Computed values

We ran r²SCAN+rVV10 on Fm-3m SrO(100) on Fm-3m CaO(100) and found that its work of separation is 0.531 J m-2, its closest atomic contact across the interface is 2.53 angstrom and its interface dipole is 0.0216 eV.
We ran r²SCAN+rVV10 on an YCu5 (0001) [P6/mmm]/NiTe2 (0001) [P-3m1] junction and found that its work of separation is 1.80 J m-2, its closest atomic contact across the interface is 2.45 angstrom and its contact potential difference is -0.596 eV.
When a ZrPtGe (100) [Pnma]/W (110) [Im-3m] junction, lattice match 2 is calculated with r²SCAN+rVV10, the work of separation is 3.85 J m-2, the closest atomic contact across the interface is 2.70 angstrom and the contact potential difference is -2.15 eV.
When Pna21 MgGeN2(010) on P63mc GaN(11-20) is calculated with r²SCAN+rVV10, the work of separation is 4.06 J m-2, the closest atomic contact across the interface is 1.89 angstrom and the interface dipole is -0.725 eV.
We ran r²SCAN+rVV10 on Fd-3m SrPd2(110) on C2/m Nb2Se(100) and found that its work of separation is 2.00 J m-2, its closest atomic contact across the interface is 2.43 angstrom and its contact potential difference is -0.180 eV.
When a MgNb2O6 (110) [Pbcn]/Ba2ZrS4 (001) [I4/mmm] junction is calculated with r²SCAN+rVV10, the work of separation is 0.992 J m-2, the closest atomic contact across the interface is 2.39 angstrom and the interface dipole is 1.46 eV.
When I41md NbP(103) on R-3m Sb(0001) is calculated with r²SCAN+rVV10, the work of separation is 0.864 J m-2, the closest atomic contact across the interface is 2.67 angstrom and the contact potential difference is 0.746 eV.
When the interface between CuZn (110) and Mo2C (111) is calculated with r²SCAN+rVV10, the work of separation is 2.86 J m-2, the interfacial work of adhesion (bounded above by 2γ of the metal) is 2.86 J m-2, the Young's contact angle is 39.5 deg and the equilibrium interfacial distance d_0 is 1.50 angstrom.
We ran r²SCAN+rVV10 on a ZrMo2O8 (11-1) [C2/c]/Lu2Si2O7 (110) [C2/m] junction and found that its work of separation is 1.75 J m-2, its closest atomic contact across the interface is 2.15 angstrom and its interface dipole is 0.574 eV.
We ran r²SCAN+rVV10 on a ZnAl2O4 (100) [Fd-3m]/CoO (100) [Fm-3m] junction and found that its work of separation is 1.81 J m-2, its closest atomic contact across the interface is 1.76 angstrom and its interface dipole is 1.19 eV.
We ran r²SCAN+rVV10 on Pnma Nb2C(100) on P4/mbm Hf3Si2(111) and found that its work of separation is 3.93 J m-2, its closest atomic contact across the interface is 2.23 angstrom and its contact potential difference is -0.402 eV.
We ran r²SCAN+rVV10 on an AgAlO2 (11-20) [P6_3/mmc]/Nb2O5 (001) [C2/c] junction and found that its work of separation is 1.36 J m-2, its closest atomic contact across the interface is 1.90 angstrom and its interface dipole is -1.61 eV.
We ran r²SCAN+rVV10 on a GaSb (100) [F-43m]/LaCuOS (001) [P4/nmm] junction and found that its work of separation is 1.08 J m-2, its closest atomic contact across the interface is 2.25 angstrom and its interface dipole is -0.621 eV.
When Fm-3m Pt(111) on P-3m1 TiTe2(0001) is calculated with r²SCAN+rVV10, the work of separation is 1.48 J m-2, the closest atomic contact across the interface is 2.56 angstrom and the contact potential difference is 0.842 eV.
When a Ta (110) [Im-3m]/AuZn (110) [Pm-3m] junction is calculated with r²SCAN+rVV10, the work of separation is 3.88 J m-2, the closest atomic contact across the interface is 2.69 angstrom and the contact potential difference is -0.0306 eV.
When a WSe2 (0001) [P6_3/mmc]/GaAs (100) [F-43m] junction, lattice match 2 is calculated with r²SCAN+rVV10, the work of separation is 0.310 J m-2, the closest atomic contact across the interface is 3.03 angstrom and the interface dipole is -0.284 eV.
We ran r²SCAN+rVV10 on a ZrW2 (111) [Fd-3m]/Hf (0001) [P6_3/mmc] junction and found that its work of separation is 6.28 J m-2, its closest atomic contact across the interface is 2.87 angstrom and its contact potential difference is 0.317 eV.
When a RbAgO (101) [I4/mmm]/SnO2 (101) [P4_2/mnm] junction, lattice match 2 is calculated with r²SCAN+rVV10, the work of separation is 0.464 J m-2, the closest atomic contact across the interface is 2.85 angstrom and the interface dipole is -2.65 eV.
When an Al (110) [Fm-3m]/Cu3Al (021) [Pmmn] junction, lattice match 4 is calculated with r²SCAN+rVV10, the work of separation is 2.33 J m-2, the closest atomic contact across the interface is 2.34 angstrom and the contact potential difference is -0.736 eV.
We ran r²SCAN+rVV10 on Fm-3m Pt(111) on Fm-3m YN(100) (remark: this method failed a lab check: work of separation) and found that its work of separation is 2.36 J m-2.
When a Ti2O (0001) [P-3m1]/W (111) [Im-3m] junction, lattice match 2 is calculated with r²SCAN+rVV10, the work of separation is 4.80 J m-2, the closest atomic contact across the interface is 2.39 angstrom and the contact potential difference is 0.412 eV.
We ran r²SCAN+rVV10 on a SrNb2O6 (101) [P2_1/c]/PdF4 (110) [Fdd2] junction and found that its work of separation is 1.50 J m-2, its closest atomic contact across the interface is 1.98 angstrom and its interface dipole is -1.03 eV.
When a TiGa3 (112) [I4/mmm]/MoSi2 (001) [I4/mmm] junction is calculated with r²SCAN+rVV10, the work of separation is 2.75 J m-2, the closest atomic contact across the interface is 2.41 angstrom and the contact potential difference is -0.323 eV.
When a NbSe2 (0001) [P6_3/mmc]/FeAs2 (001) [Pnnm] junction is calculated with r²SCAN+rVV10 (remark: this method failed a lab check: work of separation), the work of separation is 1.26 J m-2.